Simulation summary

At the PBE0-D3(BJ) level, the gas-phase reaction Pt(PMe3)2 → Pt(PMe3) + PMe3 (remark: not checked against measurements) shows a bond dissociation enthalpy at 298 K of 221.4 kJ/mol and a reaction entropy at 298 K and 1 bar of 164 J/(mol K).
At the ωB97M-V//r2SCAN+rVV10 level, the etch step (*Si)3SiH + HF(g) + H2O(g) → (*Si)3SiF + H2(g) + H2O(g) (HF replacing H, with H2O as the proton's relay) on Si(111) capped by a monolayer of H, one on each topmost Si (1.15 nm² cell) (remark: not checked against measurements) shows a co-adsorption energy of both molecules before reaction (negative if bound) of -0.63 eV, a reaction energy (from the separated reactants to the separated products) of -0.94 eV, a reaction energy (from the separated reactants to the adsorbed products, before desorption) of -1.20 eV and a desorption energy of both gaseous products of 0.27 eV.
According to r2SCAN-D4//PBE0-D3(BJ), the gas-phase reaction TiCp2Me2 → TiCpMe2 + Cp (remark: not checked against measurements) has a bond dissociation enthalpy at 298 K of 320.8 kJ/mol.
According to DFT-r2SCAN, an interstitial O2 molecule in amorphous In-Ga oxide (In:Ga = 3:1) (at a site beside a void where it rests at charge 0 as a triplet O2 molecule, with O bonded to In at 2.64 Å, and O bonded to In at 2.51 Å, In at 2.51 Å, Fermi level at the conduction band minimum, against O2 gas) (remark: a learned potential made the glass; not checked against measurements, and a related check on crystals missed; without dispersion; one site in one model; includes a lasting rearrangement of the glass) has a formation energy (charge -1) of 0.23 eV and a formation energy (charge -2) of 0.00 eV.
According to transition-state theory on optB88-vdW//r2SCAN+rVV10, acetylacetone (enol) adsorbed on model of the native oxide film on cobalt, wurtzite CoO(0001) with bridging OH at a surface density of 5.7 nm⁻² (1.40 nm² cell) (remark: not checked against measurements; this method nearly closes the oxide's gap) has a Arrhenius activation energy of molecular desorption (250 °C) of 0.68 eV, a log10 of the rate constant of molecular desorption in s⁻¹ (150 °C) of 9.5, a log10 of the rate constant of molecular desorption in s⁻¹ (250 °C) of 11.0, a log10 of the rate constant of molecular desorption in s⁻¹ (350 °C) of 12.1 and a log10 of the rate constant of molecular desorption in s⁻¹ (450 °C) of 12.8.
At the r2SCAN+rVV10 level, one indium atom on an unsupported GaSe monolayer with one selenium vacancy on the upper side (remark: this method missed its lab check) shows a binding energy (at its deepest site, against the free atom, positive if bound) of 2.05 eV, an energy relative to the free atom (at the transition state for passing through) of -0.25 eV, an energy relative to bulk In (at its deepest site) of 0.60 eV, an energy relative to bulk In (at the transition state for passing through) of 2.40 eV, an energy relative to an adatom on the pristine sheet (at its deepest site) of -1.25 eV and an energy relative to an adatom on the pristine sheet (at the transition state for passing through) of 0.55 eV.
According to DFT-PBEsol, pseudomorphic Al on TiN(111), with a full layer of O in the places of the next N (remark: the same calculation in r2SCAN+rVV10 missed its lab check on wetting; an idealized termination) has an energy per atom to add monolayer 1 from the unstrained bulk metal (negative if it wets) of -0.04 eV, an energy per atom to add monolayer 2 from the unstrained bulk metal of 0.23 eV, an energy per atom to add monolayer 3 from the unstrained bulk metal of 0.01 eV, a change in surface energy from the first monolayer, against the bulk metal of -0.08 J/m² and a binding energy per atom of the first monolayer against free atoms (positive if bound) of 3.85 eV.
At the HSE06 on r2SCAN geometries level, an In atom (bonded to 5 O and 1 H; to 6 O without the defect; 1.89 Å from the defect) at an O vacancy holding two H (charge 0; as two H on metals; the missing O was bonded to 1 In, 1 Ga and 1 Zn; nearest metals Zn at 1.5 Å, Ga at 2.0 Å, In at 2.2 Å, Ga at 2.8 Å and Zn at 3.7 Å) in amorphous InGaZnO_x (In/Ga/Zn molar ratio 2/1/1) (remark: such values missed their lab check, which had only other elements; a learned potential made the glass) shows a quadrupole coupling C_Q of ¹¹⁵In of 172 MHz.
At the DFT-HSE06 level, interstitial As diffusion in diamond-cubic germanium (Fd3̄m) (path: the lowest for long-range travel, charge 0) shows a migration barrier of 0.10 eV.
At the DFT-PBEsol level, (La, Mo) co-doped rutile TiO₂ with 2 La and 1 Mo on Ti sites in 8 formula units (lowest arrangement found, stress-free, space group P1, the ideal rutile cell's axes a ≤ b) (remark: the same calculation in r2SCAN+rVV10 missed its lab check; the rutile cell is partly reconstructed; the cell is polar, so this may be a frozen ferroelectric's response; undoped rutile TiO2 comes out much too soft) shows a soft-mode frequency along a of 73 cm-1, a soft-mode frequency along b of 74 cm-1, a soft-mode frequency along c of 267 cm-1, a soft-mode share of the ionic permittivity along a of 0.18, a soft-mode share of the ionic permittivity along b of 0.25 and a soft-mode share of the ionic permittivity along c of 0.09.
At the RPBE on rescaled rev-vdW-DF2 geometries level, subsurface interstitial N under the Mo(111) surface (1.9 N atoms/nm², most stable site up to 2.15 Å deep) (remark: the same calculation in rev-vdW-DF2 missed its lab check on pure metals) shows an absorption energy (N taken from gaseous NH3 minus 3/2 H2, negative if exothermic) of 1.49 eV and an energy relative to N on the surface of 1.77 eV.
At the ωB97M-V/SMD//B3LYP-D4 with 12 explicit outer waters plus a DLPNO-CCSD(T) correction found without them level, the formation of [MoO₂(C₆H₅O₂)(OH)(H₂O)] and H₂O from [MoO₂(OH)₂(H₂O)] and C₆H₆O₂ in aqueous solution (ligand, in any protonation state: catecholate) (remark: not checked against measurements, and ωB97M-V/SMD's mean absolute error on binding constants is 1.8 log units) shows a log10 of the equilibrium constant at 25 °C of 9.1.